Calculated properties

DFT (r2SCAN) run on La2PtCuSi4 (space group Amm2) finished: mean atomic volume = 19.2 Å3/atom
hybrid DFT (HSE06) run on monoclinic C10H19Cl2N5O2 (space group P21) finished: calculated energy gap = 5.81 eV
DFT (r2SCAN) run on tetragonal UNa2SiO6 (space group P42/m) finished: number of electrons in occupied 2p states per O atom = 4.8, O 2p-band center vs. VBM (occupied states) = -2.23 eV
DFT (r2SCAN) run on Mg2PdSi (space group R3m) finished: imaginary dielectric function ε2 (interband only) at 0.5 eV = 14, imaginary dielectric function ε2 (interband only) at 0.75 eV = 5.4, imaginary dielectric function ε2 (interband only) at 1 eV = 4.7, imaginary dielectric function ε2 (interband only) at 1.25 eV = 9.5, imaginary dielectric function ε2 (interband only) at 1.5 eV = 11, imaginary dielectric function ε2 (interband only) at 2 eV = 9.9